Task: estimate the PBEsol ΔSCF on HSE06 geometries result for a Si atom (bonded to 3 Si at 2.37 to 2.53 Å; 2.0 Å from the defect's centre; 3.0 Å into the Si from the interface) at a Si vacancy (charge 0; 4.8 Å into the Si from the interface) in a stack of SiO2 on Si(110) (remark: atoms' shifts narrowly missed their lab check; one small model of the interface; the frozen core made Si's shifts 12% too large in test molecules).
Answer: Si 2p core-level shift relative to the mean binding energy inside defect-free Si 0.17 eV, initial-state contribution to the Si 2p core-level shift relative to the mean line position inside the defect-free Si 0.54 eV and final-state component of the Si 2p CLS (vs. defect-free Si interior average) -0.37 eV